Crystal	Space group	Case	Functional	Surface energy per unit area [J/m²]
Pb2S2SnTe	P-3m1	(11-20)-oriented surface, 8.5 Å film	PBEsol	0.3